Calculated properties

1. amorphous Ga-Zn-O with Ga:Zn = 1:2, Ga atom (bonded to 4 O; 3.24 Å from the defect) at interstitial H (charge -1; as H on metal; nearest metals Zn at 1.7 Å, Ga at 1.7 Å, Zn at 2.7 Å, Zn at 3.0 Å and Zn at 3.1 Å): LAK on r²SCAN geometries (remark: such values missed their lab check; a learned potential made the glass; usually not the lowest form at this charge) gallium-71 quadrupolar coupling C_Q 16.7 MHz
2. AuAl2 (Fm-3m), free-standing 0.77 nm diameter [110] nanowire, 11 atoms per repeat, as Al7Au4, 300 K, current along the wire: PBEsol + non-self-consistent spin-orbit coupling on rescaled r²SCAN geometries (remark: not checked against measurements) ballistic conductance at -0.2 eV relative to the Fermi level 4.12 G₀, ballistic conductance at -0.1 eV relative to the Fermi level 3.17 G₀, ballistic conductance at +0.1 eV relative to the Fermi level 4.78 G₀, ballistic conductance at +0.2 eV relative to the Fermi level 5.85 G₀
3. the reaction SiH2I2* → SiHI2* + H* on Ru/Si-terminated CsCl-type RuSi(110) precovered with 12.3 O per nm², 0.97 nm² cell: harmonic transition-state theory on rev-vdW-DF2 (remark: this method missed its lab check on clean surfaces' barriers; the layer has a lower arrangement that the search missed; the surface itself rearranges; counts from the reactant's rearranged layer; the search may have missed a lower arrangement of the layer; may include a further rebuilding of the surface) base-10 logarithm of the reaction probability per incident gas molecule at 300 °C, if not blocked by the layer -7.5
4. amorphous indium gallium zinc oxide with an atomic ratio of In:Ga:Zn = 3:2:1, Ga atom (bonded to 5 O; 2.56 Å from the defect) at interstitial H (charge -1; as a hydroxyl; nearest metals Ga at 2.6 Å, In at 2.7 Å, In at 2.8 Å, In at 3.0 Å and In at 3.4 Å): DFT-r2SCAN (remark: not checked against measurements; a learned potential made the glass; it may ionize in a larger cell; metals trap two of the electrons, and in HSE06 such forms are almost never as stable as charge +1; without the cell's charged background, about 0.2 eV higher per unit of positive charge; with the core hole its sign may differ) Ga 1s binding energy shift in the initial-state approximation, relative to the Ga mean in the pristine film 0.16 eV, initial-state contribution to the Ga 1s binding energy shift, referenced to the same atom with no defect present 0.05 eV